Simulation summary

Calculations on an O vacancy with 2 added F near the interface of Al₂O₃ on As-terminated In₀.₅Ga₀.₅As(001) (a-Al₂O₃, 1.0 Å from interface 1 = upper As-terminated In₀.₅Ga₀.₅As(001) surface in contact with Al₂O₃) with r2SCAN (remark: one site in one model; shallow levels aren't counted) yield a stable charge across the gap of In0.5Ga0.5As of 0.00 e.